First-principles data

| crystal | system | method | remark | closest nonbonded contact between adsorbate P and surface Sn [angstrom] | largest Δr(P–H) upon adsorption [angstrom] |
|---|---|---|---|---|---|
| PH3 adsorbed on fluorinated rutile SnO2(110), with 4.7 terminal F and 4.7 bridging F per nm² | coverage 0.78 per nm², intact | r2SCAN+rVV10 | at best metastable, as a reacted form is lower in r2SCAN+rVV10 | 3.77 | -0.012 |